Q: What does r2SCAN+D3(BJ)-ATM give for a neutral Hg vacancy (site 5 of 6) in Hg6Se5Te [P3m1] (36-atom cell) (remark: doubtful)?
A: The net spin moment of the cell is 0.302 μB and the largest spin moment on one atom is 0.032 μB.

Q: What does LDA give for As$_\text{O}$ (site 3 of 6) in orthorhombic NbO$_{10}$Ta$_3$ [#38] (1 in every 20 substituted)?
A: The net spin moment of the cell is 1 μB and the largest spin moment on one atom is 0.654 μB.

Task: estimate the RPBE result for As$_\text{Se}$ in trigonal MgS$_2$SeZn$_2$ [#156] (at a (0001) biaxial strain of +1.5% (ordered structure's axes), site fraction 1/4) (remark: doubtful: the moment doesn't fit the electron count, so bands are partly filled on this k-mesh).
Answer: net spin moment of the cell 0.560 μB and largest spin moment on one atom 0.267 μB

Task: estimate the r2SCAN result for V$_\text{K}^{0}$ (next to 6 Cl) in cubic Cl$_3$IK$_4$ [#221] (calculated in a cell of 32 atoms) (remark: doubtful).
Answer: net spin moment of the cell 0.248 μB and largest spin moment on one atom 0.024 μB

Q: What does MS2 give for a neutral Ga interstitial in zinc-blende GaP [F-43m] (32-atom cell) (remark: doubtful)?
A: The net spin moment of the cell is 0.000 μB and the largest spin moment on one atom is 0.000 μB.

Task: estimate the PBEsol result for Hf$_\text{Pb}^{0}$ (site 1 of 2) in rhombohedral HfO$_6$Pb$_2$Zr [#160] (calculated in a cell of 30 atoms) (remark: doubtful: the moment doesn't fit the electron count, so bands are partly filled on this k-mesh).
Answer: net spin moment of the cell 0.756 μB and largest spin moment on one atom 0.143 μB

Task: estimate the PBEsol result for F$_\text{i}^{0}$ in orthorhombic NaH$_2$AlCO$_5$ [#74] (calculated in a cell of 40 atoms).
Answer: net spin moment of the cell 1 μB and largest spin moment on one atom 0.284 μB

Q: What does LDA give for Cl$_\text{Se}$ in a sheet of MoSSe (14.3% Cl substitution)?
A: The net spin moment of the cell is 1 μB and the largest spin moment on one atom is 0.212 μB.

Task: estimate the PBE result for V$_\text{Hf}^{0}$ in anatase HfO$_2$ [#141] (calculated in a cell of 30 atoms).
Answer: net spin moment of the cell 4 μB and largest spin moment on one atom 0.528 μB

Task: estimate the PBE0 result for Sn$_\text{Cr}$ (site 1 of 2) in rhombohedral Cr$_2$GeSiTe$_6$ [#146] (1 in every 6 substituted).
Answer: net spin moment of the cell 14 μB and largest spin moment on one atom 3.360 μB

Q: What does PBE give for Se substituting for P in Al3PAsSb [P3m1] (1 in 4) (remark: doubtful)?
A: The net spin moment of the cell is 0.332 μB and the largest spin moment on one atom is 0.039 μB.

Task: estimate the PBEsol result for V$_\text{Zn}^{0}$ in rhombohedral MgO$_6$Sn$_2$Zn [#146] (calculated in a cell of 40 atoms).
Answer: net spin moment of the cell 2 μB and largest spin moment on one atom 0.220 μB

Q: What does SCAN give for Zr substituting for Sc in MgScSe2I [I-4m2] (1 in 5)?
A: The net spin moment of the cell is 1 μB and the largest spin moment on one atom is 0.602 μB.

Task: estimate the LDA result for Al substituting for Ge (site 2 of 2) in Ge3SiO8 [C2] (1 in 6).
Answer: net spin moment of the cell 1 μB and largest spin moment on one atom 0.211 μB

Task: estimate the PBEsol result for V$_\text{Mg}^{0}$ (site 1 of 2) in rhombohedral Mg$_2$MoO$_6$Ta [#146] (calculated in a cell of 40 atoms) (remark: not the ground state; doubtful: the moment doesn't fit the electron count, so bands are partly filled on this k-mesh).
Answer: net spin moment of the cell 8.37 μB and largest spin moment on one atom 1.987 μB

Q: What does PBE give for Ag$_\text{Si}$ in beta-cristobalite O$_2$Si [#122] (1 in every 8 substituted)?
A: The net spin moment of the cell is 2.998 μB and the largest spin moment on one atom is 0.805 μB.

Task: estimate the TPSS result for V$_\text{N}^{0}$ (site 4 of 4) in monoclinic Ge$_3$N$_8$Si$_3$ [#5] (calculated in a cell of 28 atoms) (remark: doubtful).
Answer: net spin moment of the cell 1 μB

Task: estimate the PBEsol+D3(BJ) result for In$_\text{Si}$ in trigonal AlKO$_4$Si [#159] (1 in every 6 substituted).
Answer: net spin moment of the cell 1 μB and largest spin moment on one atom 0.157 μB

Task: estimate the LDA+U result for Hg$_\text{Al}$ in 2H delafossite AlCuO$_2$ (1 in every 8 substituted) (remark: doubtful: the moment doesn't fit the electron count, so bands are partly filled on this k-mesh).
Answer: net spin moment of the cell 0.890 μB and largest spin moment on one atom 0.131 μB

Q: What does WC give for Te$_\text{Sb}$ in hexagonal CsHgSb [#194] (1 in every 8 substituted) (remark: doubtful)?
A: The net spin moment of the cell is 0.000 μB and the largest spin moment on one atom is 0.000 μB.

Q: What does revPBE give for Cd substituting for Al (site 1 of 2) in GaAlN2 [P3m1] (1 in 8) (remark: doubtful)?
A: The net spin moment of the cell is 0.375 μB and the largest spin moment on one atom is 0.046 μB.

Q: What does PBE+D3 give for Cl$_\text{O}$ (next to 1 Mg and 3 Zn) in trigonal CdMg$_2$O$_4$Zn [#156] (25% Cl substitution) (remark: doubtful)?
A: The net spin moment of the cell is 0.002 μB and the largest spin moment on one atom is 0.000 μB.

Q: What does r2SCAN+rVV10 give for Pt substituting for Co in TaCo2 [Fd-3m] (1 in 16) (remark: doubtful)?
A: The net spin moment of the cell is 22.95 μB.

Q: What does rVV10 give for S$_\text{Sb}^{0}$ in rhombohedral MnS$_3$Sb [#148] (calculated in a cell of 30 atoms)?
A: The net spin moment of the cell is 1 μB and the largest spin moment on one atom is 2.549 μB.

Q: What does PBE+D3(BJ) give for Ga$_\text{Se}^{0}$ in trigonal Ga$_2$SSe [#164] (calculated in a cell of 32 atoms) (remark: doubtful: the moment doesn't fit the electron count, so bands are partly filled on this k-mesh)?
A: The net spin moment of the cell is 0.778 μB and the largest spin moment on one atom is 0.101 μB.

Task: estimate the PBE result for a neutral Pb-on-Se antisite in Pb2SSe [R-3m] (52-atom cell) (remark: doubtful).
Answer: net spin moment of the cell 0.212 μB and largest spin moment on one atom 0.040 μB

Task: estimate the r2SCAN+rVV10 result for Mn$_\text{Ga}$ (site 2 of 2) in trigonal Ga$_2$N$_3$Y [#156] (1 in every 8 substituted).
Answer: net spin moment of the cell 4 μB and largest spin moment on one atom 3.254 μB

Q: What does PBEsol give for Ge$_\text{N}$ (site 3 of 6) in trigonal Al$_2$Ga$_3$InN$_6$ [#156] (1 in every 18 substituted) (remark: doubtful: the moment doesn't fit the electron count, so bands are partly filled on this k-mesh)?
A: The net spin moment of the cell is 0.625 μB and the largest spin moment on one atom is 0.069 μB.

Q: What does HSE06 give for Sn$_\text{V}$ in monoclinic Hf$_2$N$_4$TiV [#10] (1 in every 4 substituted)?
A: The net spin moment of the cell is 0.741 μB and the largest spin moment on one atom is 1.972 μB.

Q: What does PBEsol give for Ba$_\text{K}$ in cubic perovskite H$_3$KMg (1 in every 8 substituted) (remark: doubtful)?
A: The net spin moment of the cell is 0.304 μB and the largest spin moment on one atom is 0.008 μB.

Q: What does WC give for V$_\text{Al}^{0}$ in trigonal AlGaP$_2$ [#156] (calculated in a cell of 36 atoms)?
A: The net spin moment of the cell is 1.058 μB and the largest spin moment on one atom is 0.151 μB.

Task: estimate the PBE result for Co$_\text{Mg}$ in magnesite (CMgO$_3$) (1 in every 8 substituted).
Answer: net spin moment of the cell 3 μB and largest spin moment on one atom 2.619 μB